DFT results

## Mg2ZnGa5 (Cmmm)
DFT (PBEsol) results
cell volume per atom: 17.4 Å³/atom

## SrAgSi (I-4m2, tetragonal)
r2SCAN+D3(BJ) results
cell volume per atom: 24.6 Å³/atom

## Ba2Sr2SSe3 (Pmmm)
DFT (PBEsol) results
cell volume per atom: 31.8 Å³/atom

## CsCl-type RuAl
PET-OMAD-S (machine-learned potential) results
polycrystalline longitudinal sound velocity: 6.453 km/s
shear sound speed (polycrystalline): 3.499 km/s
elastic-constant Debye temperature TD: 492.4 K

## BaCu2 (P6/mmm, hexagonal), keeping the BaAu2 lattice
hybrid DFT (HSE06) results
theoretical bandgap: 0.00 eV

## ordered Cd0.25Mg0.75O (P-4m2, tetragonal)
DFT (r2SCAN) results
minimum optical phonon frequency ω_min at the Γ point (imaginary modes negative): 88.47 cm⁻¹

## Ag2CaSnS4 (I-42m)
hybrid DFT (HSE06) results
theoretical minimum vertical band gap: 2.168 eV

## Nb4C3 (C2/m, monoclinic)
hybrid DFT (HSE06) results
DOS near EF (about ±0.2 eV): 0.311 states/eV per atom

## In3Ga3S3Te2Se (P31m, trigonal)
DFT (LDA) results
remark: doubtful: the gap is so narrow that the bands may be inverted
directionally averaged hole effective mass (harmonic mean): 0.251 m₀

## LuScV2O8 (I-4m2, tetragonal)
AM05 results
average electron effective mass: 1.08 m₀

## Zr2Sn2PtS10 (P-3m1), at 0.5 GPa
RS-DDH results
theoretical bandgap: 1.26 eV

## Cu2ZnSiS2Te2 (C2, monoclinic), (001) in-plane biaxial strain of +0.75%
PET-MAD-S 1.6 (machine-learned potential) results
minimum optical phonon frequency ω_min at the Γ point (imaginary modes negative): 71.64 cm⁻¹